Formula, Space group, Method, Mass that the first step takes up as O2 [%]
Bi4CdTe7, P-3m1, r2SCAN+rVV10, 3.5
tetragonal RbInS₂, "I4/mcm, #140", r²SCAN, 8.1
monoclinic TlAuSe₃, "C2/c, #15", r2SCAN+rVV10, 1.9
monoclinic KLa₂CuTe₆, "C2/c, #15", r2SCAN+rVV10, 0.7
trigonal K₂TeSe₃, "P-3, #147", r2SCAN+rVV10, 2.7
LiInS2, R-3m, r²SCAN, 13.8
tetragonal Li₂CuVS₄, "P-42m, #111", r2SCAN+rVV10, 4.5
monoclinic ReN₂, "P2₁/c, #14", r²SCAN, 14.9
orthorhombic K₂LiInP₂, "Ibam, #72", r2SCAN+rVV10, 14.0
monoclinic CsAuAsSe₃, "C2/m, #12", r2SCAN+rVV10, 1.9
K3Au3SbAs, R3m, r2SCAN+rVV10, 2.0
CdCN2, R3, r2SCAN+rVV10, 31.5
orthorhombic HgAs₂, "Pna2₁, #33", r2SCAN+rVV10, 13.7
monoclinic Bi₂CdSe₄, "C2/m, #12", r2SCAN+rVV10, 3.8
triclinic K₂SbAs₃Te₂, "P-1, #2", r2SCAN+rVV10, 4.7
Hg2NI, P63/mmc, r²SCAN, 3.0